Simulation summary

We ran WC on Co<sub>5</sub>Pd [P-3m1] and found that its DOS within ~0.4 eV of E<sub>F</sub> is 0.997 states/eV per atom, its degree of spin polarisation around E<sub>F</sub> is -47.99 % and its maximum site-projected spin moment is 1.796 μ_B. We ran DFT-HSE06 on In<sub>2</sub>AlP<sub>3</sub> (010) [Cm] (6.1 Å film) and found that its surface formation energy is 0.84 J/m^2.